Ni replacing Mo in 2H-MoTe2 (P6_3/mmc) was studied in HSE06 hybrid DFT (remark: this charge state isn't settled), where its distance from the Ni atom to its nearest neighbour, Te (charge +1) equals 2.57 Å, its displacement of the Ni atom from the lattice site (charge +1) equals 0.04 Å, its distance from the Ni atom to its nearest neighbour, Te (charge 0) equals 2.58 Å, its displacement of the Ni atom from the lattice site (charge 0) equals 0.02 Å, its distance from the Ni atom to its nearest neighbour, Te (charge -1) equals 2.57 Å and its displacement of the Ni atom from the lattice site (charge -1) equals 0.05 Å.